Calculated properties

## B4 ZnO with 8.33% Se occupancy of the anion site, unstrained single-domain Zn₄₈O₄₄Se₄ supercell
r2SCAN+rVV10 results
clamped-ion piezoelectric constant e33: -0.64 C m⁻²
internal-relaxation part of the piezoelectric stress coefficient e33: 1.91 C m⁻²
C33 at fixed internal atomic coordinates: 297 GPa

## ZrO₂ (polar orthorhombic, No. 29) doped with La and Nb on 6.25% and 6.25% of the cation sites respectively, (001) film with εxx = εyy = +2% in the film plane, one quasirandom Zr₂₈La₂Nb₂O₆₄ supercell, monodomain, index 1 for the long axis, index 3 for the polarization direction relative to fluorite
r2SCAN+rVV10 results
clamped-ion piezoelectric constant e33: 0.60 C m⁻²
internal-relaxation part of the piezoelectric stress coefficient e33: -3.28 C m⁻²
C33 at fixed internal atomic coordinates: 400 GPa

## polar orthorhombic (Pca21) ZrO2 with Ca on 6.25% of the cation sites and W on 6.25% of the cation sites, stress-free, one quasi-random Zr28Ca2W2O64 cell, single domain, axis 1 the long one and 3 along the polarization as counted from fluorite
r2SCAN+rVV10 results
clamped-ion piezoelectric constant e33: 0.64 C m⁻²
internal-relaxation part of the piezoelectric stress coefficient e33: -2.46 C m⁻²
C33 at fixed internal atomic coordinates: 422 GPa

## wurtzite-type GaN with scandium substituted on 25% of the cation sites, (0001) film, εxx = εyy = +3%, single SQS cell (Ga₃₆Sc₁₂N₄₈), single ferroelectric domain
r2SCAN+rVV10 results
clamped-ion piezoelectric constant e33: -0.71 C m⁻²
internal-relaxation part of the piezoelectric stress coefficient e33: 3.08 C m⁻²
C33 at fixed internal atomic coordinates: 349 GPa

## polar orthorhombic (Pca21) Hf0.5Zr0.5O2 with uncompensated vacancies on 3.12% of the O sites, (001) film at +2% biaxial strain, one quasi-random Hf16Zr16O62 cell, single domain, axis 1 the long one and 3 along the polarization as counted from fluorite
r2SCAN+rVV10 results
clamped-ion piezoelectric constant e33: 0.60 C m⁻²
internal-relaxation part of the piezoelectric stress coefficient e33: -3.05 C m⁻²
C33 at fixed internal atomic coordinates: 401 GPa

## wurtzite-type Al₀.₇₅Sc₀.₂₅N with yttrium substituted on 8.33% of the cation sites, (0001) film, εxx = εyy = 0%, single SQS cell (Al₃₂Sc₁₂Y₄N₄₈), single ferroelectric domain
r2SCAN+rVV10 results
clamped-ion piezoelectric constant e33: -0.50 C m⁻²
internal-relaxation part of the piezoelectric stress coefficient e33: 2.88 C m⁻²
C33 at fixed internal atomic coordinates: 364 GPa

## wurtzite AlN co-doped with Mg (25% of cation sites) and Ta (12.5% of cation sites), (0001) film, εxx = εyy = 0%, single SQS cell (Al₃₀Mg₁₂Ta₆N₄₈), single ferroelectric domain
r2SCAN+rVV10 results
clamped-ion piezoelectric constant e33: -0.46 C m⁻²
internal-relaxation part of the piezoelectric stress coefficient e33: 2.51 C m⁻²
C33 at fixed internal atomic coordinates: 403 GPa

## polar orthorhombic (Pca21) ZrO2 with Lu on 3.12% of the cation sites and Ta on 3.12% of the cation sites, stress-free, one quasi-random Zr30LuTaO64 cell, single domain, axis 1 the long one and 3 along the polarization as counted from fluorite
r2SCAN+rVV10 results
clamped-ion piezoelectric constant e33: 0.66 C m⁻²
internal-relaxation part of the piezoelectric stress coefficient e33: -2.31 C m⁻²
C33 at fixed internal atomic coordinates: 423 GPa

## dysprosium-doped Hf₀.₅Zr₀.₅O₂ in the polar Pca2_1 phase, Dy on 18.8% of cation sites with compensating V_O on 4.69% of O sites, stress-free, one Hf₁₃Zr₁₃Dy₆O₆₁ SQS, monodomain, 1 = long axis, 3 = polarization direction with fluorite as the nonpolar reference
r2SCAN+rVV10 results
remark: the polar phase is strongly distorted; a more distorted form of the stress-free polar phase is lower; functionals disagree widely
clamped-ion piezoelectric constant e33: 0.41 C m⁻²
internal-relaxation part of the piezoelectric stress coefficient e33: -0.63 C m⁻²

## gallium-doped ZrO₂ in the polar Pca2_1 phase, Ga on 6.25% of cation sites with compensating V_O on 1.56% of O sites, (001) film with εxx = εyy = +3% in the film plane, one quasirandom Zr₃₀Ga₂O₆₃ supercell, monodomain, index 1 for the long axis, index 3 for the polarization direction relative to fluorite
r2SCAN+rVV10 results
remark: the polar phase is strongly distorted
clamped-ion piezoelectric constant e33: 0.49 C m⁻²
internal-relaxation part of the piezoelectric stress coefficient e33: -2.63 C m⁻²
C33 at fixed internal atomic coordinates: 394 GPa

## Ti-doped polar orthorhombic HfO₂ (Pca2₁) with Ti on 12.5% of cation sites, (111) film with εxx = εyy = -2% in the film plane, one quasirandom Hf₂₈Ti₄O₆₄ supercell, monodomain, index 1 for the long axis, index 3 for the polarization direction relative to fluorite
r2SCAN+rVV10 results
clamped-ion piezoelectric constant e33: 0.65 C m⁻²
internal-relaxation part of the piezoelectric stress coefficient e33: -2.42 C m⁻²
C33 at fixed internal atomic coordinates: 475 GPa

## HfO₂ (polar orthorhombic, No. 29) doped with Y and Nb on 3.12% and 3.12% of the cation sites respectively, stress-free, one Hf₃₀YNbO₆₄ SQS, monodomain, 1 = long axis, 3 = polarization direction with fluorite as the nonpolar reference
r2SCAN+rVV10 results
clamped-ion piezoelectric constant e33: 0.62 C m⁻²
internal-relaxation part of the piezoelectric stress coefficient e33: -2.05 C m⁻²
C33 at fixed internal atomic coordinates: 451 GPa

## ferroelectric orthorhombic (Pca2_1) ZrO₂ with 1.56% uncompensated oxygen vacancies (per O site), (111) layer strained +2% along both in-plane axes, Zr₃₂O₆₃ cell, single ferroelectric domain, long axis labeled 1, polarized along axis 3 relative to the fluorite structure
r2SCAN+rVV10 results
clamped-ion piezoelectric constant e33: 0.65 C m⁻²
internal-relaxation part of the piezoelectric stress coefficient e33: -2.45 C m⁻²
C33 at fixed internal atomic coordinates: 401 GPa

## wurtzite-type Al₀.₈₃Sc₀.₁₇N with indium substituted on 16.7% of the cation sites, zero external stress, random alloy modelled by one Al₃₂Sc₈In₈N₄₈ SQS, no domain walls
r2SCAN+rVV10 results
clamped-ion piezoelectric constant e33: -0.58 C m⁻²
internal-relaxation part of the piezoelectric stress coefficient e33: 2.29 C m⁻²
C33 at fixed internal atomic coordinates: 396 GPa

## wurtzite-type Al₀.₆₇Sc₀.₃₃N with yttrium substituted on 16.7% of the cation sites, (0001) film, εxx = εyy = -1%, single SQS cell (Al₂₄Sc₁₆Y₈N₄₈), single ferroelectric domain
r2SCAN+rVV10 results
clamped-ion piezoelectric constant e33: -0.54 C m⁻²
internal-relaxation part of the piezoelectric stress coefficient e33: 3.16 C m⁻²
C33 at fixed internal atomic coordinates: 331 GPa

## wurtzite AlN with Mg on 12.5% of the cation sites and Zr on 12.5% of the cation sites, with the dopants filling adjacent basal planes in turn, stress-free, Al36Mg6Zr6N48 cell, single domain
r2SCAN+rVV10 results
clamped-ion piezoelectric constant e33: -0.55 C m⁻²
internal-relaxation part of the piezoelectric stress coefficient e33: 1.88 C m⁻²
C33 at fixed internal atomic coordinates: 413 GPa